Cu2CsBr3 (space group Cmcm, orthorhombic), constrained to the CsCu2I3 lattice / PBE (remark: without LO-TO splitting) / highest zone-center phonon frequency: 170 cm⁻¹
AlGa2PAs2 (space group I-4m2, tetragonal) / PET-OMAD-S (machine-learned potential) / formation energy: -0.37 eV per atom
MoV2NbS6 (space group R3, rhombohedral) / PBEsol / volume: 16.0 Å³ per atom
La2NClI2 (space group P-4m2, tetragonal) / PBEsol / lattice constant a: 4.914 Å / lattice constant c: 7.010 Å / density: 5.701 g/cm³ / mean distance to the nearest neighbour: 2.946 Å
CuAgO (space group Cmme, orthorhombic), at 10 GPa / PBEsol / lowest optical phonon at the zone centre (negative if imaginary): -44.23 cm⁻¹
ordered Ir2Ge0.5Si0.5 (space group P-6m2, hexagonal) / PBE / density: 16.81 g/cm³ / mean distance to the nearest neighbour: 2.534 Å / lattice constant a: 4.229 Å / lattice constant c: 5.544 Å / mean distance from the Ir site to its first shell of neighbours: 2.739 Å
Pd6GeSi2 (space group P-62m), +3% biaxial strain in the (0001) plane / MACE-MPA-0 (machine-learned potential) / volume: 14.9 Å³ per atom
Hf2Sr2O5Te (space group I422, tetragonal), at 2 GPa / GLLB-SC / calculated smallest direct gap: 3.445 eV